Calculated properties

wurtzite gallium(III) nitride, Tc incorporated on the Ga sublattice, charge +2, spin 1, about C3v symmetry, nucleus: Ga with 4 N at 1.94 to 1.96 Å, 5.53 Å from the atom with the most spin, mean of 3 alike by DD-PBE0 on HSE06 geometries (remark: the isotropic part lacks core polarization) -> isotropic ⁶⁹Ga hyperfine coupling a 1.07 MHz, axial ⁶⁹Ga hyperfine coupling b (A∥ = a + 2b) 0.15 MHz
beta-gallia, Re incorporated on the Ga sublattice, charge +2, spin 1, on the Ga site with 6 O at a mean 2.00 Å, about C1 symmetry, nucleus: Ga with 6 O at 1.90 to 2.19 Å, 3.18 Å from the atom with the most spin by DD-PBE0 on HSE06 geometries (remark: the isotropic part lacks core polarization) -> isotropic ⁶⁹Ga hyperfine coupling a 43.9 MHz, axial ⁶⁹Ga hyperfine coupling b (A∥ = a + 2b) 1.65 MHz